* germanium-I, substitutional Li atom (Li_{Ge}), with the pure elements as reservoirs: r2SCAN with HSE06 band edges (remark: an unsure finite-size correction; not checked against measurements) formation energy for E_F in the middle of the band gap 1.76 eV, equilibrium charge state for a mid-gap Fermi level -2 e
* amorphous oxide of Ga and Zn in the atomic ratio 1:2, O atom (bonded to 1 Ga and 3 Zn; 2.88 Å from the defect) at an O vacancy holding one H (charge -1; as H on metal; the missing O was bonded to 1 Ga and 3 Zn; nearest metals Ga at 1.8 Å, Zn at 2.1 Å, Zn at 2.2 Å, Zn at 2.8 Å and Zn at 3.2 Å): HSE06 on r2SCAN geometries (remark: such values missed their lab check; a learned potential made the glass; metals trap two of the electrons, and in HSE06 such forms are almost never as stable as charge +1) ¹⁷O quadrupolar coupling constant C_Q -2.55 MHz
* amorphous multicomponent oxide with In, Ga and Zn cations in a mole ratio of 1:3:6, O atom (neighbours Zn at 1.87 Å (which has 4 O), Zn at 1.97 Å (4 O), Zn at 2.03 Å (4 O), In at 2.23 Å (5 O); 3.72 Å from the defect) at an O vacancy (charge +2; the missing O was bonded to 1 In and 3 Zn; nearest metals Zn at 2.0 Å, Zn at 2.0 Å, In at 2.4 Å, Zn at 2.5 Å and Zn at 2.9 Å): HSE06 on r2SCAN geometries (remark: such values missed their lab check; a learned potential made the glass) ¹⁷O quadrupolar coupling constant C_Q 2.25 MHz, electric field gradient asymmetry parameter 0.84
* nitrided SiO2/4H-SiC (polar faces), C atom (bonded to 4 Si at 1.81 to 1.90 Å; 2.6 Å from the defect's centre; 4.0 Å into the 4H-SiC from the interface at the Si face (0001) of 4H-SiC) at interstitial H (charge +1; 2.0 Å into the 4H-SiC from the interface at the Si face (0001) of 4H-SiC) in a stack: HSE06 ΔSCF (remark: atoms' shifts narrowly missed their lab check; one small model of the interface) C 1s BE shift vs. the same atom without the defect 0.72 eV
* extra Al atom on the Se side of free-standing Janus monolayer WSSe in the 2H phase: r2SCAN+rVV10 + SOC (remark: such values missed their lab check) (0/+) donor level above the valence band 1.04 eV, (0/+) donor level below the conduction band 0.54 eV, Fermi-level position of the +1/0 charge-state transition, with the vacuum level as zero -4.39 eV, (−/0) acceptor level above the valence band 1.88 eV, (−/0) acceptor level below the conduction band -0.30 eV, Fermi-level position of the 0/-1 charge-state transition, with the vacuum level as zero -3.55 eV
* bixbyite In2O3 (Ia-3), Cd on In's site, on the In site with 6 O neighbours at a mean 2.19 Å, net spin 2 μB at charge +1 and 1 μB at charge 0: HISS (remark: the same atoms are lower as another defect; the carrier changes its orbital on the way; from an extrapolated curve; such barriers missed their lab check, and real ones can be far lower) classical activation energy for electron capture at charge +1, from the CC diagram 0.46 eV
* amorphous oxide of In and Ga in the atomic ratio 1:2, Ga atom (bonded to 4 O; 3.49 Å from the defect) at interstitial H (charge -1; as a hydroxyl; nearest metals Ga at 2.5 Å, Ga at 2.6 Å, In at 2.9 Å, In at 3.1 Å and Ga at 3.3 Å): LAK on r2SCAN geometries (remark: such values missed their lab check; a learned potential made the glass; it may ionize in a larger cell; metals trap two of the electrons, and in HSE06 such forms are almost never as stable as charge +1) gallium-71 quadrupolar coupling C_Q 14.7 MHz
* the reaction 19/2 ScSi(s) + Sc(MeCp)3(g) → 21/2 ScH2(s) + 19/2 SiC(s) + 17/2 C(s): optB88-vdW//rev-vdW-DF2 (remark: this method missed its lab check, putting depositions too far uphill) electronic contribution to the reaction energy -11.31 eV, ΔG at 200 °C with each gas at 1 bar -10.55 eV, ΔG at 300 °C with each gas at 1 bar -9.98 eV, ΔG at 400 °C with each gas at 1 bar -9.41 eV
* near-surface F out-diffusion in tetragonal WSi2(112) (Si-terminated), the most weakly bound atom of an adsorbed layer of 4.8 F atoms/nm² (4 per cell), with the others left on the surface, from its most stable site up to 2.15 Å deep to that on the surface: RPBE + harmonic transition-state theory on rescaled rev-vdW-DF2 geometries and vibrations (remark: not checked against measurements; a host atom moved far off its site; the saddle leads to a state with another adatom moved) log₁₀ k (T = 200 °C, k in s⁻¹) 2.9, log₁₀ k (T = 300 °C, k in s⁻¹) 4.7, log₁₀ k (T = 400 °C, k in s⁻¹) 5.9
* amorphous multicomponent oxide with In, Ga and Zn cations in a mole ratio of 1:2:1, Ga atom (bonded to 4 O; 2.73 Å from the defect) at interstitial H (charge +1; as a hydroxyl; nearest metals Ga at 2.4 Å, Zn at 2.6 Å, Ga at 2.7 Å, Ga at 3.3 Å and In at 3.4 Å): r2SCAN (remark: not checked against measurements; a learned potential made the glass; without the cell's charged background, about 0.2 eV higher per unit of positive charge; with the core hole its sign may differ) initial-state gallium 1s core-electron binding energy minus its mean value in the film without defects 0.09 eV, Ga 1s binding energy shift in the initial-state approximation, relative to the same atom without the defect 0.17 eV
* CoCl2(10-14) with one added CoCl2 unit, ligand transfer Cl* + H(Me2amd) → Me2amd* + HCl (Me2amd = N,N'-dimethylacetamidinate), which hands Me2amd to the added Co atom (originally bonded to 4 Cl), 1.49 nm² cell: transition-state theory on RPBE//r2SCAN+rVV10 (remark: r2SCAN+rVV10 missed its lab check on barriers) log10 of the unimolecular rate constant in s⁻¹ at 150 °C, adsorbed state to transition state -2.1, log10 of the unimolecular rate constant in s⁻¹ at 250 °C, adsorbed state to transition state 1.0, log10 of the unimolecular rate constant in s⁻¹ at 350 °C, adsorbed state to transition state 3.2
* solid ScF3 (Pm-3m), etch reaction ScF3(s) + 3 Htfac(g) → Sc(tfac)3(g) + 3 HF(g) (tfac = trifluoroacetylacetonate): rev-vdW-DF2//r2SCAN+rVV10 (remark: only r2SCAN+rVV10 has a lab check's verdict) overall energy of reaction per atom etched 2.15 eV
* initially bare Al(100), then modified (added F: 9.4 per nm²), recoil ejection of F from the surface, kick along the outward normal to the F atom, which has 1 F-Al bond to the surface and is outermost, 1.27 nm² cell at 0 K, one trajectory after a recoil of 8.417 eV: r2SCAN molecular dynamics local magnetic moment in the atomic spheres of the F at 6.05 fs 0.00 μ_B, local magnetic moment in the atomic spheres of the F at 13.16 fs 0.00 μ_B, local magnetic moment in the atomic spheres of the F at 20.34 fs 0.00 μ_B, local magnetic moment in the atomic spheres of the F at 31.04 fs 0.39 μ_B, local magnetic moment in the atomic spheres of the F at 44.13 fs 0.46 μ_B
* (CH3)2NNH2* dissociation to CH3N(CH2)NH2* and H* on Ru(0001) with 1.9 preadsorbed methylcyclopentadienyl groups per nm², 1.59 nm² cell: rev-vdW-DF2 (remark: this method missed its lab check on clean surfaces' barriers; any barrier to entering the layer is left out) saddle-point energy with respect to the gaseous reactant -0.70 eV
* amorphous multicomponent oxide with In, Ga and Zn cations in a mole ratio of 2:1:3, O atom (bonded to 1 In and 4 Zn; 3.72 Å from the defect) at an O vacancy (charge +2; the missing O was bonded to 2 In and 2 Zn; nearest metals Zn at 1.8 Å, In at 2.6 Å, Zn at 2.6 Å, In at 2.7 Å and In at 3.4 Å): HSE06 on r2SCAN geometries (remark: such values missed their lab check; a learned potential made the glass; includes a lasting rearrangement of the glass) ¹⁷O quadrupolar coupling constant C_Q 0.51 MHz
* monoclinic P21/c Hf0.5Zr0.5O2 with uncompensated V_O on 1.56% of the O sites, clamped to the polar phase's (001) plane at +2% biaxial strain, in its own lowest orientation, one quasi-random Hf16Zr16O63 cell: LDA (remark: not checked against measurements) energy above the polar Pca2_1 film -68.7 meV per formula unit
* amorphous oxide of In and Ga in the atomic ratio 1:1, Ga atom (neighbours O at 1.84, 1.85, 1.86 and 1.91 Å; nearest metal In at 2.92 Å; 3.78 Å from the defect) at an O vacancy holding one H (charge 0; as H on metal; the missing O was bonded to 1 In and 2 Ga; nearest metals Ga at 2.0 Å, Ga at 2.3 Å, In at 2.4 Å, In at 2.7 Å and In at 3.5 Å): LAK on r2SCAN geometries (remark: a learned potential made the glass; this form is never the stable one in HSE06) site-projected s spin magnetisation (PAW sphere) 0.004 electrons, on-site p spin magnetisation within the PAW radius 0.007 electrons, local d spin magnetization in the PAW sphere 0.001 electrons
* 4H-carborundum (P63mc), Ga atom occupying a Si lattice site neighboring a C interstitial (Ga_{Si}–C_{i}), 4H polytype, charge 0, spin 1/2, on the quasi-cubic site of Si, about Cs symmetry, nucleus: Ga with 5 C at 1.96 to 2.21 Å, part of the defect, 2.2 Å from the atom with the most spin: PBEsol on HSE06 geometries C_Q(⁶⁹Ga) 65.2 MHz, Voronoi spin population of the atom 0.000 electrons
* HfO2 in the polar orthorhombic Pca2_1 structure with Y replacing 6.25% and Ce replacing 3.12% of the cations, charge-balanced by vacancies on 1.56% of the O sites, stress-free, one quasi-random Hf29Y2CeO63 cell: HSE06 (remark: not checked against measurements) mean optical dielectric constant 4.40
* copper dialuminide (I4/mcm), substitutional-interstitial Ru-C pair (Ru on the Cu site), θ phase structure, 96-site supercell: r2SCAN (remark: not checked against measurements; only an order of magnitude, with no vibrational entropy) log₁₀ K_eq for the pairing reaction X + Y ⇌ XY at 100 °C (dilute limit, concentrations normalized per host atom) 3.9, log₁₀ K_eq for the pairing reaction X + Y ⇌ XY at 400 °C (dilute limit, concentrations normalized per host atom) 2.7
* the reaction Si2H6* → SiH3SiH2* + H* on Co/Si-terminated CoSi(100) precovered with 3.2 Me-amd per nm², 1.56 nm² cell, Me-amd: N,N'-dimethylacetamidinate: rev-vdW-DF2 (remark: this method missed its lab check on clean surfaces' barriers; the layer has a lower arrangement that the search missed; the clean surface's cell may differ in width) ΔE_a,app (covered − clean), with gas-phase reference states 1.19 eV
* MFM capacitor at V = 0 (film: Pca21 ZrO2 (001), both electrodes: Mo (110)), 8 cation planes thick, bcc Mo strained to fit the film, abrupt single-domain model, polarization counted from cubic fluorite, with 1/2 O added for each outermost cation at its top interface, polarized away from the top interface: r2SCAN+rVV10 (remark: not checked against measurements) polarisation along the film normal at mid-thickness as a proportion of its bulk value 102 %
* wurtzite AlN (P63mc), Hf on Al's site next to Ti on Al's site, charge -1, spin 3/2, about C1 symmetry: HSE06 (remark: the ground state is unsure) combined contribution of all aluminum atoms to the net spin magnetisation 0.35 electrons, combined contribution of all hafnium atoms to the net spin magnetisation 0.46 electrons, combined contribution of all nitrogen atoms to the net spin magnetisation 0.52 electrons, combined contribution of all titanium atoms to the net spin magnetisation 1.67 electrons
* oxygen interstitial close to the amorphous HfO2/amorphous InGa3Zn2O8 interface, 0.3 Å into the amorphous InGa3Zn2O8 from interface 1, bonded to 1 O + 2 Zn at charge +1, bonded to 2 Hf + 2 Zn at charge -2, Fermi level at the VBM of amorphous InGa3Zn2O8, against O2 molecules: r2SCAN (remark: one site in one model; not checked against measurements) E^f (q = 0) 0.48 eV